Computed values

low-density amorphous structure of InGaZnO₄ at 4.75 grams per cubic centimetre, O atom (bonded to 2 Ga and 1 Zn; 3.07 Å from the defect) at an O vacancy (charge +2; the missing O was bonded to 2 In and 1 Ga; nearest metals In at 2.1 Å, In at 2.3 Å, Ga at 2.7 Å, Ga at 3.3 Å and Ga at 3.9 Å) by r2SCAN (remark: such values missed their lab check; a learned potential made the glass) -> quadrupole coupling C_Q of ¹⁷O 4.58 MHz, field-gradient asymmetry η 0.73